Simulation summary

Compound & Case & Theory & Remark & Transition level above valence band of amorphous In2O3 (+4/+2) [eV] \\
\hline
an O vacancy with added S near the interface of amorphous HfO2 on amorphous In2O3 & 0.6 Å into the amorphous In2O3 from interface 1 & TASK & one site in one model; the glass itself may hold the carrier; the passivant doesn't stay bonded at the defect; includes a wider rearrangement of the stack; the same calculation in HSE06 missed its lab check & 0.97 \\